compound	symmetry	system	theory	net spin moment [μ_B/atom]
(0001)-oriented Co surface	R3̄m	6.7 Å film	DFT-PBEsol	1.7
Fe11Si	Cmmm	(010) surface, 17.7 Å film	DFT-HSE06	2.5
(001)-oriented Fe₃N₂ surface	Pnma	22.0 Å film	DFT-HSE06	1.9
(112̄0)-oriented CuNi₅ surface	P6̄m2	4.9 Å film	DFT-r2SCAN	0.7
(112̄0)-oriented AsC₂GaMn₄ surface	P6̄m2	5.8 Å film	DFT (LDA)	0.9
CeClTe	P4/nmm	-	PBEsol+D3(BJ)	0.3
CoMo₃	Pm3̄n	-	DFT-r2SCAN	0.5
CaFeO₃	Pnma	-	DFT-r2SCAN	0.8